First-principles data

InAl3N3P in Pm | r2SCAN | energy of formation: -0.90 eV per atom
YHf2N3 in P-3m1 | HISS | volume: 12.3 Å³ per atom
Cd2GeSiAs3P in P1 | HSE06 (remark: doubtful: it includes the strain energy of another functional's geometry) | energy of mixing from Cd2GeSiP4 and Cd2GeSiAs4 in the I-4 structure: 2.861 meV/atom
Os4Al3Si in P4/mmm, using the Fe4Al3Si cell parameters | PET-OMat-S (machine-learned potential) (remark: without LO-TO splitting) | top optical phonon: 483 cm⁻¹
CaIrMnSi2 in I-4m2 | MACE-MPA-0 (machine-learned potential) | lowest optical phonon at the zone centre (negative if imaginary): 133.5 cm⁻¹
LuZrZnCd in I4/mmm | HSE12s | density of states within about 0.2 eV of the Fermi level: 0.683 states/eV per atom | shear modulus (Hill average): 30.40 GPa | Young's modulus (Hill average): 81.01 GPa | elastic constant C11: 143.1 GPa | elastic constant C12: 27.55 GPa | elastic constant C13: 72.65 GPa
Ba2MgS3 in Immm | PBEsol | lowest optical phonon at the zone centre (negative if imaginary): -147.8 cm⁻¹ | mean electronic relative permittivity: 5.471 | long-wavelength refractive index (mean over directions): 2.339
cubic Sr2Si, biaxial ε∥ = +0.8%, (001) plane | HSE06 | calculated smallest direct gap: 0.771 eV
C15 NbCr2, -0.8% [001] uniaxial strain | MS-B86bl | density of states within about 0.2 eV of the Fermi level: 1.065 states/eV per atom | energy relative to the unstrained cell: 0.211 meV/atom | uniaxial stress, positive in tension: -0.592 GPa
Ga4PBiSb2 in R3m | PET-MAD-S 1.6 (machine-learned potential) | lowest optical phonon at the zone centre (negative if imaginary): 38.80 cm⁻¹
Lu2O2Te in P-3m1, biaxial ε∥ = -0.5%, (10-10) plane | PET-OMat-S (machine-learned potential) | energy relative to the unstrained cell: 0.544 meV/atom | mean in-plane stress, positive in tension: -1.030 GPa
Co2Si3 in P-3m1 | OFR2 | energy of formation: -0.45 eV per atom
NaScCuAgCl6 in R3 | BEEF-vdW | energy of formation: -1.52 eV per atom
TiMoNiAl in F-43m | PET-OMat-S (machine-learned potential) | bulk modulus: 155 GPa
Hg3Te2Cl2 in I213 | r2SCAN (remark: without LO-TO splitting) | top optical phonon: 184 cm⁻¹
SnGeSe4 in P-42c | PET-OMat-S (machine-learned potential) | lowest optical phonon at the zone centre (negative if imaginary): 44.53 cm⁻¹ | mean lattice thermal conductivity at 300 K: 1.004 W/(m K) | lattice thermal conductivity across the c axis at 300 K: 0.979 W/(m K) | lattice thermal conductivity along the c axis at 300 K: 1.055 W/(m K) | mean lattice thermal conductivity at 300 K with a single isotope of each element: 1.019 W/(m K)
MnIr2 in Cmmm | PBEsol | lowest optical phonon at the zone centre (negative if imaginary): 105.5 cm⁻¹
tetrarooseveltite (BiAsO4) | rev-vdW-DF2 | energy of formation: -1.46 eV per atom [measured: BiAsO4 (phase not stated): formation enthalpy = -795.21 kJ/mol (298.15 K)]
ordered Ba0.5Ca0.5S in R-3m | PBEsol | lowest optical phonon at the zone centre (negative if imaginary): 107.2 cm⁻¹
Ni2PdPt3Sb6 in R-3 | OFR2 | density of states within about 0.4 eV of the Fermi level: 0.518 states/eV per atom | energy of mixing from NiPtSb2 and PdPtSb2 in the P-3m1 structure: 10.04 meV/atom
PH4Br in P4/nmm, under +3% shear between [100] and [001] | mBEEF | calculated band gap: 4.83 eV
WRhPt in Imm2 | r2SCAN | density: 18.10 g/cm³ | mean distance to the nearest neighbour: 2.717 Å | lattice constant a: 2.745 Å | lattice constant b: 3.874 Å | lattice constant c: 8.314 Å | mean distance from the W site to its 12 nearest neighbours: 2.748 Å
CaAuAgGe2 in I-4m2 | SG4 | density of states within about 0.2 eV of the Fermi level: 0.290 states/eV per atom
Ba3NP in P63/mmc | HSE06 | calculated band gap: 1.55 eV
MgTiN2 in R-3m, pressure: 3 GPa | LDA | volume: 9.3 Å³ per atom
Ti2Sn3S7Se3 in P3m1, +1.5% uniaxial strain along [11-20] | r2SCAN+D3(BJ) | energy relative to the unstrained cell: 1.889 meV/atom | uniaxial stress, positive in tension: 1.775 GPa
ZrS3 in P21/m, +3% strain along [010], no Poisson relaxation | GFN1-xTB (tight binding) (remark: doubtful: it relaxed to a cell whose proportions differ from the given one's by over 8%) | energy relative to the unstrained cell: 6.009 meV/atom | uniaxial stress, positive in tension: 3.322 GPa
Ca4Cd4SiGe3 in I4mm | SevenNet-0 (machine-learned potential) | volume: 24.3 Å³ per atom
La2CSe in P63/mmc | HSE06 | calculated smallest direct gap: 0.541 eV | hole mass (harmonic mean over directions): 0.443 m_e
Ti4ZnInO2 in P-6m2 | MACE-MPA-0 (machine-learned potential) | elastic constant C44: 73.20 GPa | Poisson's ratio (Hill average): 0.334 | longitudinal speed of sound in a polycrystal: 5.905 km/s | transverse speed of sound in a polycrystal: 2.945 km/s | elastic Debye temperature: 410.8 K
Mg3Mn2HgS6 in P3m1 | vdW-DF (remark: not the ground state; doubtful: it includes the strain energy of another functional's geometry) | energy of formation: -1.16 eV per atom
CsLiZrBr4Cl2 in C2 | r2SCAN | lowest optical phonon at the zone centre (negative if imaginary): 23.25 cm⁻¹ | mean electronic relative permittivity: 2.821 | long-wavelength refractive index (mean over directions): 1.680